When model 3 of an O vacancy near the interface of SiO2 on polar 4H-SiC faces (a-SiO2, 2.7 Å from interface 1 with the Si-terminated (0001) face of 4H-SiC, 2-Si-bonded site) is calculated with TASK (remark: one site in one model; one charge is only metastable; the same calculation in HSE06 missed its lab check), the transition level above valence band of 4H-SiC (+1/0) is -0.43 eV.